Simulation summary

According to DD-r²SCANH with spin-orbit coupling, AlOBr (aluminum oxybromide) (Pmmn, No. 59) has an excess of the least direct gap over the band gap by DD-r2SCANH of 0.23 eV. According to DD-r²SCANH with spin-orbit coupling, CsTaWO6 (Ima2, No. 46) has an excess of the least direct gap over the band gap by DD-r2SCANH of 0.17 eV. At the DD-r²SCANH with spin-orbit coupling level, SrAlSiH (P-3m1) shows an excess of the least direct gap over the band gap by DD-r2SCANH of 0.13 eV. At the DD-r²SCANH with spin-orbit coupling level, Ba(OH)F (Imm2, No. 44) shows an excess of the least direct gap over the band gap by DD-r2SCANH of 0.55 eV. At the DD-r²SCANH with spin-orbit coupling level, BaSeO4 (barium selenate) (I4_1/a, No. 88) shows an excess of the least direct gap over the band gap by DD-r2SCANH of 0.14 eV. According to DD-r²SCANH with spin-orbit coupling, Cs2CaSnO4 (P2/c) has an excess of the least direct gap over the band gap by DD-r2SCANH of 0.00 eV. According to DD-r²SCANH with spin-orbit coupling, NaPaKr2Cl6 (Fm-3m, No. 225) has an excess of the least direct gap over the band gap by DD-r2SCANH of 0.00 eV. According to DD-r²SCANH with spin-orbit coupling, Li3GaGeO5 (Pna2_1, No. 33) has an excess of the least direct gap over the band gap by DD-r2SCANH of 0.00 eV. At the DD-r²SCANH with spin-orbit coupling level, LiTlC4O4 (I-4, No. 82) shows an excess of the least direct gap over the band gap by DD-r2SCANH of 0.00 eV. According to DD-r²SCANH with spin-orbit coupling, tetragonal scheelite BVO has an excess of the least direct gap over the band gap by DD-r2SCANH of 0.08 eV. According to DD-r²SCANH with spin-orbit coupling, SrBe2N2 (I4/mcm) has an excess of the least direct gap over the band gap by DD-r2SCANH of 0.12 eV. At the DD-r²SCANH with spin-orbit coupling level, CsWO3F (Cm, No. 8) shows an excess of the least direct gap over the band gap by DD-r2SCANH of 1.13 eV. At the DD-r²SCANH with spin-orbit coupling level, Sr2ZnO2Cl2 (I4/mmm, No. 139) shows an excess of the least direct gap over the band gap by DD-r2SCANH of 1.64 eV. According to DD-r²SCANH with spin-orbit coupling, Na2ThF6 (P321, No. 150) has an excess of the least direct gap over the band gap by DD-r2SCANH of 0.11 eV. At the DD-r²SCANH with spin-orbit coupling level, Cs2MgH4 (C2/m) shows an excess of the least direct gap over the band gap by DD-r2SCANH of 0.10 eV. According to DD-r²SCANH with spin-orbit coupling, PbHgP2Se6 (P-1, No. 2) has an excess of the least direct gap over the band gap by DD-r2SCANH of 0.00 eV.